Crystal; System; Method; Remark; Hf 4f7/2 BE shift from the substrate signal [eV]
bare monoclinic HfO2(-111); "surface Hf atom (bonded to 6 O, and to N of the adsorbate; 1.1 Å below the adsorbate-free surface's top heavy atom; one of 2 alike) beside the adsorbed product of the step Hf(NMe2)3* → Hf(NMe2)2* + NMe2* (earlier: Hf(NMe2)4 dissociates at its bond to NMe2), coverage 0.76 per nm²"; PBEsol ΔSCF on r2SCAN+rVV10 geometries; "its lab check passed, but had no case like this; the product may have lower forms; less sure for a transition metal in a compound"; -0.29